DFT results

hybrid DFT (HSE06) predicts that BaMgAsH(11-20) [#156] (6.8 Å film) has a calculated energy gap of 2.28 eV. DFT (PBEsol) predicts that Li2SnI4 [#2] has a unit-cell edge length a of 4.383 Å, a unit-cell parameter b of 7.323 Å and a lattice parameter c of 8.135 Å. DFT (r2SCAN) predicts that the (100) surface of Zr4NbN4 [I4/m] (10.6 Å film) has an electron work function of 2.45 eV. HSEsol predicts that a substitutional P impurity at the C site in ScMnFe2C [#123] (1 in 8) has a N(E) within ~0.4 eV of EF of 0.343 states/eV per atom, a degree of spin polarisation around EF of -18.12 %, a M_tot per cell of 35.23 μ_B and a maximum local spin moment of 3.246 μ_B. hybrid DFT (HSE06) predicts that InP has an E_f of -0.34 eV atom⁻¹. Measurements on InP (F-43m) find a formation enthalpy of -88.7 kJ/mol, or -0.46 eV/atom (298 K). rVV10 gives a substitutional In impurity at the Hf site (site 2 of 4) in Hf4SnS3Se7 [#156] (1 in 12) (remark: doubtful) a M_tot per cell of 0.222 μ_B and a maximum local spin moment of 0.048 μ_B. DFT (r2SCAN) gives the (010) surface of RbSbF3Br [P-1] (20.4 Å film) a surface energy of 0.15 J/m2. DFT (PBEsol) gives AuAsTe(010) [#8] (6.0 Å film) an avg. NN distance rNN of 2.561 Å, a film thickness (nucleus to nucleus) of 3.928 Å and a min. internuclear distance of 2.470 Å. DFT (PBEsol) predicts that TiVAl2 [P4/mmm] has a N(E) within ~0.4 eV of EF of 0.784 states/eV per atom. DFT-LDA gives SnPo [F-43m] a N(E) within ~0.2 eV of EF of 0.393 states/eV per atom and a Fermi-surface average of vF of 5.249 10⁵ m/s. DFT (PBEsol) predicts that LiAg5Sc2Bi4 [#12] has a volume of 21.8 Å³/atom. rVV10 predicts that an ultrathin sheet of MnFeS2 [#115] (4 layers) (remark: doubtful) has a cleavage energy Ecl of 0.46 J/m2. DFT-LDA gives a neutral vacancy on the H sublattice in Mg2FeH6 [#225] (36-atom cell) a M_tot per cell of 0.973 μ_B and a maximum local spin moment of 0.511 μ_B. HISS predicts that a (010) surface slab of MnFe3Co (about 8 Å thick (on the ordered crystal's own axes), with Pd for the outermost Mn) has a N(E) within ~0.2 eV of EF of 0.306 states/eV per atom, a degree of spin polarisation around EF of -26.30 % and a maximum local spin moment of 3.757 μ_B. v2-sregTM predicts that a substitutional Sn impurity at the B site in cubic BAs (1 in 27) has a calculated width of the largest electronic gap close to EF of 1.102 eV and a calculated HOMO-LUMO gap of 0.000 eV. Experiment gives undoped BAs (zincblende, F-43m) a band gap of 1.82 eV. SevenNet-l3i5 (machine-learned potential) gives Ag5In [#155] a bulk modulus B of 83 GPa. hybrid DFT (HSE06) predicts that a neutral vacancy on the As sublattice (site 3 of 6) in GaAl6As6Sb [#8] (42-atom cell) has a calculated width of the largest electronic gap close to EF of 0.383 eV, a M_tot per cell of 1 μ_B and a maximum local spin moment of 0.045 μ_B. DFT (PBEsol) predicts that Ti2In2N(11-20) [#166] (7.8 Å film) has an electron work function of 3.70 eV. DFT (PBEsol) gives Ag2HgSiS3Te [#8] a volume of 23.5 Å³/atom. DFT (r2SCAN) gives BaZrO3 [I4/mcm] a bulk modulus B of 159 GPa. DFT (PBEsol) predicts that a neutral vacancy on the Ag sublattice in Hf2ZrAgN [#123] (30-atom cell) has a N(E) within ~0.4 eV of EF of 0.742 states/eV per atom. DFT (PBEsol) predicts that W3Te4 [#148] has a volume of 24.9 Å³/atom. r²SCAN+rVV10 gives a substitutional Co impurity at the Ni site (site 2 of 3) in Y2Ni4ZnAs3 [#21] (1 in 12) (remark: doubtful) a M_tot per cell of 2.157 μ_B. DFT (PBEsol) gives a substitutional Ta impurity at the Sn site in rock-salt SnTe [#225] (1 in 16) (remark: doubtful: the moment doesn't fit the electron count, so bands are partly filled on this k-mesh) a M_tot per cell of 2.549 μ_B and a maximum local spin moment of 1.319 μ_B. DFT (PBEsol) predicts that TiFeP [P-62m] has an E_f of -1.15 eV atom⁻¹. EAM (force field) gives Ti4TaW13 [#8] (middle pair) (remark: doubtful: the cells may differ in a second way, such as a distortion that only some of them made, so their differences needn't come from the stated change) an energy of the pair relative to the two isolated defects of -0.031 eV. DFT (r2SCAN) gives a neutral N self-interstitial in HfZr3V2N6 [#2] (24-atom cell) a greatest distance moved by any host atom of 0.432 Å. hybrid DFT (HSE06) predicts that a substitutional In impurity at the Zn site (site 3 of 3) in Sr2Pd4Zn5 [#69] (1 in 15) has a N(E) within ~0.4 eV of EF of 0.315 states/eV per atom. SevenNet-0 (machine-learned potential) gives ZrHf3TaCo [Imm2] a bulk modulus B of 122 GPa. r²SCAN+rVV10 gives the (110) surface of HfPdAgIn [F-43m] (9.3 Å film) a surface energy of 1.69 J/m2. BEEF-vdW gives BaZn2Si2 [#139] a calculated energy gap of 0.00 eV. revTPSS predicts that As substituting for N (site 2 of 3) in Zr6CN5 [C2/m] (6.67% As) has a N(E) within ~0.4 eV of EF of 0.306 states/eV per atom.